DFT results

- bare amorphous HfO2, reaction Ru(tmm)(CO)3 → Ru(tmm)(CO)2* + CO (Ru(tmm)(CO)3 = tricarbonyl(trimethylenemethane)ruthenium) at a full inhibitor layer of butanethiol (bound by BuSH → C4H9S* + H*; 0.8 per nm²), 1.19 nm² cell: optB88-vdW//r2SCAN+rVV10 (remark: not checked against measurements; from a constrained structure, not a true saddle; one patch of a glass that a learned potential made) transition-state level, with the zero of energy at the separated reactants 0.81 eV, energy barrier with respect to the adsorbed state 2.03 eV, inhibitor-induced shift in transition-state energy (inhibited minus uninhibited surface, each at its best site) 0.68 eV